DFT results

Compound, Case, Theory, Remark, Result
a-In–Ga–Zn–O with cation ratio In:Ga:Zn = 2:1:3, "O atom (bonded to 3 In and 1 Zn; 2.61 Å from the defect) at an O vacancy holding two H (charge 0; as two H on metals; the missing O was bonded to 4 In; nearest metals In at 2.2 Å, In at 2.3 Å, In at 2.4 Å, In at 2.8 Å and Zn at 3.0 Å)", r2SCAN, "such values missed their lab check; a learned potential made the glass; the sign means little, as η is near 1", ¹⁷O quadrupole coupling C_Q (eQV_zz/h) -2.08 MHz; quadrupolar asymmetry 0.98
amorphous InZnO_x (In/Zn = 2/1), "O atom (bonded to 3 In and 1 Zn; 3.97 Å from the defect) at an O vacancy holding one H (charge +1; as H on metal; the missing O was bonded to 3 In and 1 Zn; nearest metals In at 1.9 Å, In at 2.3 Å, In at 2.3 Å, Zn at 2.7 Å and In at 3.3 Å)", HSE06 on r²SCAN geometries, "such values missed their lab check; a learned potential made the glass; the sign means little, as η is near 1", ¹⁷O quadrupole coupling C_Q (eQV_zz/h) 2.13 MHz
a-In–Ga–Zn–O with cation ratio In:Ga:Zn = 1:2:1, "O atom (bonded to 1 In, 2 Ga and 1 Zn; to 2 In, 1 Ga and 1 Zn without the defect; 2.36 Å from the defect) at an O vacancy with one H 3.9 Å away (charge -1; as H on metal; the missing O was bonded to 1 In and 2 Ga; the metals nearest to the vacant site are In at 1.4 Å, Ga at 1.7 Å, Zn at 2.2 Å, Ga at 2.8 Å and Zn at 3.6 Å)", LAK on r²SCAN geometries, "such values missed their lab check; a learned potential made the glass; metals trap two of the electrons, and in HSE06 such forms are almost never as stable as charge +1; the sign means little, as η is near 1", ¹⁷O quadrupole coupling C_Q (eQV_zz/h) -4.18 MHz
amorphous In-Ga-Zn oxide (In:Ga:Zn = 10:1:1), "O atom (bonded to 4 In; 3.59 Å from the defect) at an O vacancy (charge +2; the missing O was bonded to 2 In and 1 Ga; nearest metals Ga at 1.3 Å, In at 2.4 Å, In at 2.5 Å, Zn at 2.9 Å and In at 3.3 Å)", HSE06 on r²SCAN geometries, "such values missed their lab check; a learned potential made the glass; includes a lasting rearrangement of the glass; the sign means little, as η is near 1", ¹⁷O quadrupole coupling C_Q (eQV_zz/h) 1.15 MHz
amorphous InZnO_x (In/Zn = 1/2), "O atom (bonded to 2 In and 2 Zn at 2.04 to 2.21 Å), defect-free, quenched sample 4", r2SCAN, such values missed their lab check; a learned potential made the glass, ¹⁷O quadrupole coupling C_Q (eQV_zz/h) 1.84 MHz; quadrupolar asymmetry 0.82
amorphous InZnO_x (In/Zn = 5/1), "O atom (bonded to 4 In; 2.62 Å from the defect) at an O vacancy holding two H (charge 0; as two H on metals; the missing O was bonded to 2 In and 1 Zn; nearest metals Zn at 1.9 Å, In at 2.2 Å, In at 2.4 Å, Zn at 3.2 Å and In at 3.4 Å)", r2SCAN, such values missed their lab check; a learned potential made the glass; the structure isn't a minimum in HSE06, ¹⁷O quadrupole coupling C_Q (eQV_zz/h) 3.19 MHz; quadrupolar asymmetry 0.40
a-In–Ga–Zn–O with cation ratio In:Ga:Zn = 1:3:2, "O atom (bonded to 1 In, 1 Ga and 2 Zn; 3.59 Å from the defect) at interstitial H (charge -1; as a hydroxyl; nearest metals Zn at 2.4 Å, Ga at 2.4 Å, In at 2.7 Å, Zn at 2.8 Å and Zn at 2.8 Å)", LAK on r²SCAN geometries, "such values missed their lab check; a learned potential made the glass; metals trap two of the electrons, and in HSE06 such forms are almost never as stable as charge +1", ¹⁷O quadrupole coupling C_Q (eQV_zz/h) -2.62 MHz
a-In–Ga–Zn–O with cation ratio In:Ga:Zn = 2:3:1, "O atom (bonded to 1 In and 2 Ga; to 2 In and 2 Ga without the defect; 3.39 Å from the defect) at interstitial H (charge +1; as a hydroxyl; nearest metals Ga at 2.3 Å, In at 2.6 Å, In at 2.7 Å, In at 2.9 Å and In at 2.9 Å)", HSE06 on r²SCAN geometries, "such values missed their lab check; a learned potential made the glass; the sign means little, as η is near 1", ¹⁷O quadrupole coupling C_Q (eQV_zz/h) 4.55 MHz
amorphous InGaO_x (In/Ga = 1/1), "O atom (bonded to 2 In and 1 Ga; to 2 In and 2 Ga without the defect; 3.74 Å from the defect) at interstitial H (charge -1; as H on metal; nearest metals In at 1.8 Å, In at 2.0 Å, Ga at 3.1 Å, Ga at 3.5 Å and Ga at 3.7 Å)", r2SCAN, such values missed their lab check; a learned potential made the glass; usually not the lowest form at this charge, ¹⁷O quadrupole coupling C_Q (eQV_zz/h) 4.67 MHz; quadrupolar asymmetry 0.66
a-In–Ga–Zn–O with cation ratio In:Ga:Zn = 2:1:1, "O atom (bonded to 3 In and 1 Ga; 2.25 Å from the defect) at an O vacancy (charge +2; the missing O was bonded to 1 In and 2 Ga; nearest metals Ga at 1.7 Å, Ga at 2.2 Å, In at 2.3 Å, Zn at 3.1 Å and In at 3.3 Å)", LAK on r²SCAN geometries, "such values missed their lab check; a learned potential made the glass; includes a lasting rearrangement of the glass; the sign means little, as η is near 1", ¹⁷O quadrupole coupling C_Q (eQV_zz/h) -2.84 MHz
a-In–Ga–Zn–O with cation ratio In:Ga:Zn = 1:1:2, "O atom (bonded to 1 In, 1 Ga and 1 Zn; 3.65 Å from the defect) at an O vacancy with one H 3.4 Å away (charge -1; as H on metal; the missing O was bonded to 1 Ga and 3 Zn; the metals nearest to the vacant site are Zn at 1.5 Å, Ga at 1.6 Å, Zn at 2.8 Å, Zn at 3.3 Å and Zn at 3.4 Å)", r2SCAN, "such values missed their lab check; a learned potential made the glass; metals trap two of the electrons, and in HSE06 such forms are almost never as stable as charge +1", ¹⁷O quadrupole coupling C_Q (eQV_zz/h) 3.11 MHz; quadrupolar asymmetry 0.80
amorphous InZnO_x (In/Zn = 1/1), "O atom (bonded to 2 In and 2 Zn; 3.53 Å from the defect) at an O vacancy holding one H (charge +1; as H on metal; the missing O was bonded to 1 In and 3 Zn; nearest metals In at 1.8 Å, Zn at 2.1 Å, Zn at 2.3 Å, Zn at 3.1 Å and Zn at 3.3 Å)", HSE06 on r²SCAN geometries, such values missed their lab check; a learned potential made the glass; includes a lasting rearrangement of the glass, ¹⁷O quadrupole coupling C_Q (eQV_zz/h) -3.83 MHz
amorphous In-Ga-Zn oxide (In:Ga:Zn = 4:2:3), "O atom (bonded to 3 In; to 3 In and 1 Zn without the defect; 3.51 Å from the defect) at interstitial H (charge +1; as a hydroxyl; nearest metals In at 2.6 Å, In at 2.7 Å, In at 2.8 Å, In at 2.9 Å and Ga at 3.1 Å)", HSE06 on r²SCAN geometries, "such values missed their lab check; a learned potential made the glass; the sign means little, as η is near 1", ¹⁷O quadrupole coupling C_Q (eQV_zz/h) 3.21 MHz
amorphous In-Ga oxide (In:Ga = 3:1), "O atom (bonded to 1 In and 2 Ga; 3.00 Å from the defect) at an O vacancy with one H 2.6 Å away (charge -1; as H on metal; the missing O was bonded to 3 In; the metals nearest to the vacant site are In at 1.6 Å, In at 2.2 Å, In at 2.5 Å, In at 2.8 Å and Ga at 3.0 Å)", r2SCAN, "such values missed their lab check; a learned potential made the glass; it may ionize in a larger cell; metals trap two of the electrons, and in HSE06 such forms are almost never as stable as charge +1", ¹⁷O quadrupole coupling C_Q (eQV_zz/h) 3.18 MHz; quadrupolar asymmetry 0.58
amorphous In-Zn oxide (In:Zn = 1:3), "O atom (bonded to 2 In and 2 Zn; 2.91 Å from the defect) at interstitial H (charge -1; as a hydroxyl; nearest metals Zn at 2.5 Å, In at 2.5 Å, Zn at 2.6 Å, In at 2.7 Å and Zn at 2.7 Å)", r2SCAN, "such values missed their lab check; a learned potential made the glass; it may ionize in a larger cell; metals trap two of the electrons, and in HSE06 such forms are almost never as stable as charge +1", ¹⁷O quadrupole coupling C_Q (eQV_zz/h) -2.37 MHz; quadrupolar asymmetry 0.30
amorphous In-Ga-Zn oxide (In:Ga:Zn = 3:2:1), "O atom (bonded to 3 In and 1 Zn at 2.11 to 2.32 Å), defect-free, quenched sample 3", r2SCAN, such values missed their lab check; a learned potential made the glass, ¹⁷O quadrupole coupling C_Q (eQV_zz/h) -3.23 MHz; quadrupolar asymmetry 0.59
amorphous In-Ga oxide (In:Ga = 1:2), "O atom (bonded to 1 In and 2 Ga; 3.19 Å from the defect) at interstitial H (charge -1; as a hydroxyl; nearest metals Ga at 2.5 Å, In at 2.7 Å, Ga at 2.8 Å, Ga at 3.0 Å and In at 3.1 Å)", HSE06 on r²SCAN geometries, "such values missed their lab check; a learned potential made the glass; metals trap two of the electrons, and in HSE06 such forms are almost never as stable as charge +1", ¹⁷O quadrupole coupling C_Q (eQV_zz/h) 4.87 MHz
amorphous Ga-Zn oxide (Ga:Zn = 1:5), "O atom (bonded to 3 Zn; to 4 Zn without the defect; 2.36 Å from the defect) at an O vacancy (charge +2; the missing O was bonded to 4 Zn; nearest metals Zn at 2.1 Å, Zn at 2.6 Å, Zn at 2.7 Å, Zn at 2.8 Å and Zn at 3.4 Å)", LAK on r²SCAN geometries, such values missed their lab check; a learned potential made the glass, ¹⁷O quadrupole coupling C_Q (eQV_zz/h) 2.71 MHz
amorphous GaZnO_x (Ga/Zn = 5/1), "O atom (bonded to 3 Ga at 1.80 to 2.18 Å), defect-free, quenched sample 5", HSE06 on r²SCAN geometries, "such values missed their lab check; a learned potential made the glass; the sign means little, as η is near 1", ¹⁷O quadrupole coupling C_Q (eQV_zz/h) 5.18 MHz
amorphous GaZnO_x (Ga/Zn = 1/1), "O atom (bonded to 1 Ga and 2 Zn at 1.81 to 1.98 Å), defect-free, quenched sample 4", HSE06 on r²SCAN geometries, such values missed their lab check; a learned potential made the glass, ¹⁷O quadrupole coupling C_Q (eQV_zz/h) 5.38 MHz
amorphous In₂O₃ (a-In₂O₃), "O atom (bonded to 4 In; 3.25 Å from the defect) at two interstitial H from a split H2 (charge 0; as one H on metal and a hydroxyl; the metals nearest to either H are In at 1.9 Å, In at 2.1 Å, In at 2.6 Å, In at 2.6 Å and In at 3.1 Å)", LAK on r²SCAN geometries, such values missed their lab check; a learned potential made the glass; includes a lasting rearrangement of the glass, ¹⁷O quadrupole coupling C_Q (eQV_zz/h) -2.09 MHz
amorphous InGaO_x (In/Ga = 1/5), "O atom (bonded to 1 In and 2 Ga; 3.82 Å from the defect) at an O vacancy holding one H (charge +1; as H on metal; the missing O was bonded to 1 In and 2 Ga; nearest metals Ga at 1.6 Å, Ga at 2.0 Å, In at 2.5 Å, Ga at 3.3 Å and Ga at 3.6 Å)", r2SCAN, such values missed their lab check; a learned potential made the glass, ¹⁷O quadrupole coupling C_Q (eQV_zz/h) 4.85 MHz; quadrupolar asymmetry 0.49
a-In–Ga–Zn–O with cation ratio In:Ga:Zn = 1:1:4, "O atom (bonded to 1 Ga and 3 Zn; 2.92 Å from the defect) at interstitial H (charge -1; as H on metal; nearest metals Zn at 1.6 Å, Ga at 2.2 Å, Ga at 2.6 Å, Ga at 3.0 Å and Zn at 3.1 Å)", HSE06 on r²SCAN geometries, such values missed their lab check; a learned potential made the glass; usually not the lowest form at this charge; includes a lasting rearrangement of the glass, ¹⁷O quadrupole coupling C_Q (eQV_zz/h) 2.37 MHz
a-In–Ga–Zn–O with cation ratio In:Ga:Zn = 4:1:1, "O atom (bonded to 2 In and 1 Ga; 3.11 Å from the defect) at interstitial H (charge -1; as a hydroxyl; nearest metals Zn at 2.4 Å, In at 2.7 Å, In at 3.1 Å, Ga at 3.1 Å and Ga at 3.2 Å)", r2SCAN, "such values missed their lab check; a learned potential made the glass; it may ionize in a larger cell; metals trap two of the electrons, and in HSE06 such forms are almost never as stable as charge +1; includes a lasting rearrangement of the glass", ¹⁷O quadrupole coupling C_Q (eQV_zz/h) 5.10 MHz; quadrupolar asymmetry 0.15